DFT results

TiHf₂NbO₈ (Cmmm), (100) slab, 10.1 Å film by optB88-vdW (remark: doubtful: it includes the strain energy of another functional's geometry) → specific surface energy 1.31 J m-2
C15 NbCo₂, bismuth-for-niobium substitution (BiNb), 1 in 8 by hybrid DFT (HSE06) → density of states within about 0.4 eV of the Fermi energy 0.760 states/eV per atom